First-principles data

SevenNet-l3i5 (machine-learned potential) gives YInAlN3 (P21) an arithmetic mean of the Voigt and Reuss shear moduli of 51.43 GPa and a Young's modulus (Voigt–Reuss–Hill average) of 137.3 GPa.

PET-MAD-S 1.6+D3(BJ) (machine-learned potential) gives Hg2Mg5SeTe6 (Imm2, no. 44) an arithmetic mean of the Voigt and Reuss shear moduli of 13.57 GPa, a Young's modulus (Voigt–Reuss–Hill average) of 36.54 GPa, a ν_VRH of 0.346, an isotropic aggregate VP of 3.397 km/s, a polycrystalline transverse sound velocity of 1.648 km/s and a θD from the mean sound velocity of 172.9 K.

MACE-MPA-0 (machine-learned potential) predicts that Sn2Fe3Ni3 (P-6m2, no. 187) has an arithmetic mean of the Voigt and Reuss shear moduli of 51.71 GPa, a Young's modulus (Voigt–Reuss–Hill average) of 137.7 GPa, a C11 of 196.5 GPa, a C12 of 109.0 GPa, a C13 of 91.36 GPa and a C33 of 255.6 GPa.

PET-OMat-S+D3(BJ) (machine-learned potential) predicts that Ga3InTeSe3 (P3m1, no. 156) has an arithmetic mean of the Voigt and Reuss shear moduli of 15.10 GPa, a Young's modulus (Voigt–Reuss–Hill average) of 38.45 GPa, a C11 of 69.26 GPa, a C12 of 21.47 GPa, a C13 of 12.88 GPa and a C33 of 36.64 GPa.

PET-OMAD-S (machine-learned potential) predicts that CsGeI3 (R3m) has an arithmetic mean of the Voigt and Reuss shear moduli of 7.82 GPa, a Young's modulus (Voigt–Reuss–Hill average) of 19.62 GPa, a C11 of 27.27 GPa, a C12 of 8.18 GPa, a C13 of 8.63 GPa and a C33 of 17.02 GPa.

rigid-ion Morse (force field) gives TiSiO4 (P2, no. 3) an arithmetic mean of the Voigt and Reuss shear moduli of 23.57 GPa and a Young's modulus (Voigt–Reuss–Hill average) of 49.52 GPa.

PET-MAD-S 1.6 (machine-learned potential) gives Mg2STe (P3m1, no. 156) an arithmetic mean of the Voigt and Reuss shear moduli of 16.51 GPa, a Young's modulus (Voigt–Reuss–Hill average) of 44.01 GPa, a C11 of 67.76 GPa, a C12 of 33.97 GPa, a C13 of 29.83 GPa and a C33 of 72.59 GPa.

SevenNet-0 (machine-learned potential) predicts that VMnO3 (R-3, no. 148) (lattice parameters set to MnNiO3 values) has an arithmetic mean of the Voigt and Reuss shear moduli of 36.34 GPa, a Young's modulus (Voigt–Reuss–Hill average) of 104.3 GPa, a C11 of 357.4 GPa, a C12 of 289.4 GPa, a C13 of 235.8 GPa and a C33 of 260.8 GPa.

WC gives chalcopyrite ZnGeAs2 an arithmetic mean of the Voigt and Reuss shear moduli of 38.94 GPa, a Young's modulus (Voigt–Reuss–Hill average) of 99.45 GPa, a C11 of 109.2 GPa, a C12 of 56.72 GPa, a C13 of 56.82 GPa and a C33 of 109.4 GPa.

DFT (LDA) gives AuRb (Pm-3m, no. 221) an arithmetic mean of the Voigt and Reuss shear moduli of 9.71 GPa, a Young's modulus (Voigt–Reuss–Hill average) of 25.59 GPa, a C11 of 29.15 GPa, a C12 of 20.52 GPa, a C44 of 16.57 GPa and a ν_VRH of 0.318.

SevenNet-0 (machine-learned potential) gives CdZnO2 (R-3m) an arithmetic mean of the Voigt and Reuss shear moduli of 34.45 GPa, a Young's modulus (Voigt–Reuss–Hill average) of 96.27 GPa, a relative energy vs. the R3m polymorph of 46.15 meV atom⁻¹, a ν_VRH of 0.397, an isotropic aggregate VP of 5.257 km/s and a polycrystalline transverse sound velocity of 2.170 km/s.

SevenNet-0 (machine-learned potential) predicts that Al4AsP3 (P-43m) has an arithmetic mean of the Voigt and Reuss shear moduli of 33.78 GPa, a Young's modulus (Voigt–Reuss–Hill average) of 89.65 GPa, a C11 of 118.2 GPa, a C12 of 70.30 GPa, a C44 of 42.55 GPa and a ν_VRH of 0.327.

MACE-MPA-0 (machine-learned potential) gives Al3InO6 (R3, no. 146) (lattice parameters set to GaAl3O6 values) an arithmetic mean of the Voigt and Reuss shear moduli of 129.8 GPa, a Young's modulus (Voigt–Reuss–Hill average) of 336.8 GPa, a C11 of 492.4 GPa, a C12 of 224.1 GPa, a C13 of 169.0 GPa and a C33 of 403.6 GPa.

In experiments on AlAs (F-43m), the shear modulus is 42.4 GPa and the Young's modulus is 116 GPa. In experiments on AlAs (zincblende, F-43m), the Poisson's ratio is 0.3. PET-OMat-S (machine-learned potential) predicts that SC16 AlAs has an arithmetic mean of the Voigt and Reuss shear moduli of 36.93 GPa, a Young's modulus (Voigt–Reuss–Hill average) of 92.94 GPa, a C11 of 113.0 GPa, a C12 of 39.60 GPa, a C44 of 37.08 GPa and a ν_VRH of 0.258.

PET-OMAD-S (machine-learned potential) predicts that ScBN2 (P4/mmm, no. 123) has an arithmetic mean of the Voigt and Reuss shear moduli of 166.5 GPa, a Young's modulus (Voigt–Reuss–Hill average) of 403.5 GPa, a C11 of 541.7 GPa, a C12 of 20.46 GPa, a C13 of 140.1 GPa and a C33 of 413.9 GPa.

PET-OMat-S (machine-learned potential) gives GaSrLiP2 (I-4m2, no. 119) an arithmetic mean of the Voigt and Reuss shear moduli of 26.26 GPa, a Young's modulus (Voigt–Reuss–Hill average) of 67.65 GPa, a C11 of 136.2 GPa, a C12 of 7.67 GPa, a C13 of 23.91 GPa and a C33 of 97.05 GPa.